First-principles data

Q: What does r2SCAN meta-GGA give for As substituting for Ga near the interface of HfO2 on GaAs(110) (d = 1.1 Å from interface 2 on the GaAs side, lower GaAs (110) face contacting HfO2, 3×As + 1×O coordination) (remark: one site in one model; one charge is only metastable; includes a wider rearrangement of the stack; the defect moves or rebonds away from this site; not converged with the cell's size; the same calculation in HSE06 missed its lab check)?
A: The transition level above valence band of GaAs (-2/-3) is 1.17 eV, the transition level above valence band of GaAs (-2/-4) is 1.20 eV and the transition level above valence band of GaAs (-3/-4) is 1.22 eV.